hybrid DFT (HSE06) run on monoclinic zirconium oxide in P2₁/c, #14, carbon interstitial (Cᵢ) finished: C–O nearest-neighbour bond length for charge -2 = 1.38 Å